{"compound": "Ca4FeMnNiC5", "space_group": "Cm, monoclinic", "method": "DFT-r2SCAN", "remark": "doubtful: the cell and its end members may not have kept one structure", "formation energy referenced to the C2/m phases of Ca4FeNi2C5 and Ca4FeMn2C5 [meV per atom]": 4.710}